Computed values

Task: estimate the LAK on r2SCAN geometries result for an O atom (bonded to 1 In, 1 Ga and 1 Zn; 3.28 Å from the defect) at interstitial H (charge -1; as H on metal; nearest metals In at 1.9 Å, In at 2.3 Å, Ga at 3.2 Å, In at 3.2 Å and In at 3.3 Å) in low-density amorphous InGaZnO$_4$ (5.53 g/cm³) (remark: such values missed their lab check; a learned potential made the glass; usually not the lowest form at this charge).
Answer: ¹⁷O quadrupolar coupling constant C_Q 5.46 MHz